DFT results

BaMo₆Te₈ (#148), neutral molybdenum-on-tellurium antisite defect (3-fold site), 30-atom supercell, elemental reference states
functional: MS-PBEl
remark: doubtful: it includes the strain energy of another functional's geometry
E_form: 3.91 eV

HfTaNb₆ (#38), neutral tantalum-on-niobium antisite defect (site 2 of 4), 32 atoms/cell
functional: HSE06
density of electronic states g(E) within roughly 0.4 eV on either side of the Fermi level: 1.120 states/eV per atom

Mg2TaN3 (C2/m), Mo substituting for Ta, 1 in 6
functional: HSE06
calculated ε(lowest unoccupied) − ε(highest occupied): 0.873 eV
cell spin magnetic moment: 1 Bohr magnetons

Ca2Pt3AuGe4 (C222), In substituting for Ge (site 1 of 3), 1 in 12
functional: BEEF-vdW
density of electronic states g(E) within roughly 0.4 eV on either side of the Fermi level: 0.439 states/eV per atom

ordered InAs₀.₂₅Sb₀.₇₅ (#12)
functional: HSE06
calculated band gap: 0.00 eV

MgSc₄AgZn₂ (#166)
functional: PBEsol
density of electronic states g(E) within roughly 0.2 eV on either side of the Fermi level: 0.885 states/eV per atom
Hill shear modulus: 36.82 GPa
Young's modulus (Voigt–Reuss–Hill average): 94.89 GPa
stiffness matrix element C11: 137.9 GPa
stiffness matrix element C12: 50.26 GPa
stiffness matrix element C13: 36.52 GPa

Zr₅Rh₂Pt (#69), neutral platinum-on-zirconium antisite defect (15-fold site), 32 atoms/cell
functional: HSE06
density of electronic states g(E) within roughly 0.4 eV on either side of the Fermi level: 0.713 states/eV per atom

Sc₂CF₂ (#164), atomically thin sheet, 4 layers thick
functional: vdW-DF3-opt1
electron affinity: 4.17 eV

Pt2PdTe3Se3 (P31m)
functional: HSE06+D3(BJ)
V/N: 20.8 Å^3/atom

FePt2 (P-62m)
functional: HSE06
remark: doubtful: it includes the strain energy of another functional's geometry
enthalpy of formation: -0.43 eV/atom

CuFeCoGe2 (P2/c)
functional: GAM
density of electronic states g(E) within roughly 0.4 eV on either side of the Fermi level: 0.694 states/eV per atom

Ca3IrAl3Si2 (P-62m)
functional: rVV10
bulk modulus: 73 GPa

SrHOI (#62), (010) surface, film thickness 8.4 Å
functional: HSE12+SOC
calculated E_g^dir: 4.623 eV

Ag₂ZnGeS₄ (#31), (110) surface, film thickness 10.2 Å
functional: r2SCAN
surface energy γ: 0.25 J m⁻²

Sr₂CaPt₈Pd (#12), neutral strontium interstitial, 36-atom supercell, elemental reference states
functional: HSE06
remark: doubtful: it includes the strain energy of another functional's geometry
E_form: 1.65 eV

NiAu₂ (#139)
functional: PBEsol
enthalpy of formation: 0.05 eV/atom